Tl$_{3}$SbO$_{4}$ [No. 173] by DD-r2SCANH with spin-orbit coupling → offset of the lowest direct gap above the band gap computed with DD-r²SCANH 0.27 eV
Na$_{5}$Ag$_{3}$S$_{4}$ [No. 49] by DD-r2SCANH with spin-orbit coupling → offset of the lowest direct gap above the band gap computed with DD-r²SCANH 0.43 eV